Calculated properties

According to r²SCAN+U, SrCuNi₂F₈ in Cmmm has a V/N of 13.1 Å³ per atom.
According to r²SCAN+rVV10, Y₈SiBi₃Te₄ in R3̄m has a V/N of 29.4 Å³ per atom.